Task: estimate the r2SCAN+D4 result for SiSe (Cmc21).
Answer: formation energy per atom 0.03 eV/atom

When Ca3V2O8 (R3c) is measured, the formation enthalpy is -3777.9 kJ/mol (298 K).
Task: estimate the r2SCAN+U result for calcium vanadium oxide (Ca<sub>3</sub>V<sub>2</sub>O<sub>8</sub>) (C2/c).
Answer: formation energy per atom -3.02 eV/atom

Q: What does r2SCAN meta-GGA give for F<sub>8</sub>N<sub>3</sub>O<sub>5</sub>Ti<sub>8</sub> (Pm)?
A: The formation energy per atom is -3.01 eV/atom.

Task: estimate the r2SCAN meta-GGA result for Ga4GeAs3 (I-42m).
Answer: formation energy per atom -0.27 eV/atom